SrYNi2In4 in #38 by DFT (r2SCAN) => absorption of a small sphere in water (400 to 700 nm) 16 μm²/μm³, absorption of a small sphere in water (700 to 1350 nm) 6.5 μm²/μm³